TiS in I4_1md, #109
functional: GFN1-xTB (tight binding)
remark: doubtful: the gap is so narrow that the bands may be crossed or inverted
computed lowest direct band-gap energy E_dir: 0.045 eV

SrPdBr6 in R-3
functional: HSE06
enthalpy of formation: -1.0 eV/atom

NaGaCr2O8 in C2/m, #12, +2.4% biaxial strain in the (100) plane
functional: r2SCAN
volume: 14 A^3/atom

BaPd2As2 in C2/m, #12, at 3 GPa
functional: HSEsol
remark: doubtful: it includes the strain energy of another functional's geometry
ΔH relative to I4/mmm: -36.64 meV/atom